HSE predicts that the trigonal PbAs2O6(11-20) surface (P-31m, No. 162) (7.5 Å film) has an electron affinity of 3.96 eV.
GGA-PBEsol gives the rhombohedral ordered MgS0.8Te0.2(11-20) surface (R-3m, No. 166) (5.7 Å film) an electron affinity of 4.16 eV.
HSE06@PBE gives the (001) surface of rock-salt PbTe (Fm-3m) (19.3 Å film) an electron affinity of 3.47 eV. When PbTe (cubic, Fm-3m) is measured, the electron affinity is 4.6 eV (298 K).
r²SCAN+rVV10 gives a 2D sheet of 2H-lead iodide (2 layers) an electron affinity of 3.73 eV.
GGA-PBE predicts that the orthorhombic Al2GaP2As(010) surface (Imm2, No. 44) (11.7 Å film) has an electron affinity of 4.33 eV.
PBE+D3(BJ) predicts that a 2D sheet of orthorhombic AgNO2 (silver nitrite) (Imm2, No. 44) (5 layers) has an electron affinity of 5.50 eV.
HSE06@PBE gives the (010) facet of orthorhombic Nb2O5 (niobium pentoxide) (Pmmn, No. 59) (19.3 Å film) an electron affinity of 3.80 eV. In experiments on Nb2O5 (phase not stated), the electron affinity is 4.33 eV.
HSE06@PBE predicts that the corundum-type indium oxide(0001) surface (R-3c, No. 167) (4.9 Å film) has an electron affinity of 4.08 eV. When In2O3 (Ia-3) is measured, the electron affinity is 4.5 eV.
r²SCAN gives the trigonal ordered Mg0.25Zn0.75S0.5Se0.5(11-20) surface (P3m1, No. 156) (6.0 Å film) an electron affinity of 3.33 eV.
LDA predicts that the monoclinic ordered Sn0.5Ge0.5Te(010) surface (Cm, No. 8) (8.6 Å film) has an electron affinity of 4.07 eV.
r²SCAN+D3(BJ)-ATM predicts that the (11-20) facet of hexagonal TiO2 (titanium dioxide) (P6222, No. 180) (12.4 Å film) has an electron affinity of 3.98 eV. Measurements on TiO2 (phase not stated) find an electron affinity of 4.1 eV (from conduction band minimum versus vacuum).
RPBE predicts that the (11-20) surface of MgCd2O3 (P3m1) (3.4 Å film) has an electron affinity of 3.62 eV.
RPBE gives the (001) surface of Sc2AlN3 (I4/mmm) (13.1 Å film) an electron affinity of 2.48 eV.
HSE06@PBE gives a (110) film of InSb (about 12 Å thick, with P for the outermost Sb) an electron affinity of 4.29 eV.
LDA predicts that a 2D sheet of monoclinic VF4 (vanadium tetrafluoride) (P21/c, No. 14) (1 layer) has an electron affinity of 7.33 eV.
GGA-PBE gives the α-quartz germanium dioxide(0001) surface (9.5 Å film) an electron affinity of 4.62 eV.
PBEsol+D3(BJ) gives the (11-20) surface of CdZnSe2 (P3m1) (6.2 Å film) an electron affinity of 3.98 eV.
PW91 gives the alpha-quartz silica(0001) surface (7.4 Å film) an electron affinity of 4.52 eV. Experimentally, SiO2 (amorphous) has an electron affinity of 0.9 eV (300 K, approximate).
r²SCAN predicts that the (100) surface of TiCrO4 (Pmn21) (5.8 Å film) has an electron affinity of 5.55 eV.
PBE+D3(BJ) gives the (010) facet of monoclinic indium aluminum gallium arsenide (In4AlGaAs6) (Cm, No. 8) (18.9 Å film) an electron affinity of 4.28 eV.
PBEsol+D3 gives a 2D sheet of orthorhombic magnesium tin oxide (MgSn5O6) (Pmm2, No. 25) (1 layer) (remark: doubtful) an electron affinity of 2.56 eV.
HSE predicts that a 2D sheet of ordered SnS0.25Se1.75 (remark: doubtful) has an electron affinity of 5.16 eV.
GGA-PBEsol gives the (100) surface of Ga2AlAs3 (Imm2) (4.0 Å film) an electron affinity of 3.75 eV.
GGA-PBEsol predicts that the monoclinic SiGe2N4(010) surface (P21/m, No. 11) (6.0 Å film) has an electron affinity of 4.88 eV.
HSE predicts that the tetragonal ordered MgS0.6Te0.4(100) surface (I-4m2, No. 119) (6.4 Å film) has an electron affinity of 2.99 eV.
optB88-vdW predicts that a 2D sheet of 3R-tungsten disulfide (3 layers) (remark: doubtful) has an electron affinity of 4.12 eV.
HSE06@PBE predicts that the (010) surface of cotunnite (PbCl2) (Pnma) (6.7 Å film) has an electron affinity of 4.24 eV.
GGA-PBEsol gives the trigonal AgGaSeTe(11-20) surface (P3m1, No. 156) (5.8 Å film) (remark: doubtful: the cells may differ in a second way, such as a distortion that only some of them made, so their differences needn't come from the stated change) an electron affinity of 4.38 eV.
PBEsol+U predicts that the (100) surface of CoNbO4 (C2/m) (11.5 Å film) (remark: doubtful: the cells may differ in a second way, such as a distortion that only some of them made, so their differences needn't come from the stated change) has an electron affinity of 6.41 eV.
GGA-PBEsol predicts that the anti-PbCl2-type cesium selenide(001) surface (10.7 Å film) has an electron affinity of 1.15 eV.
GGA-PBE predicts that the rhombohedral ordered SnSe0.5Te0.5(11-20) surface (R-3m, No. 166) (8.6 Å film) has an electron affinity of 3.91 eV.
GGA-PBE predicts that the (0001) facet of hexagonal Li3Bi (lithium bismuthide) (P63/mmc, No. 194) (8.5 Å film) has an electron affinity of 2.10 eV.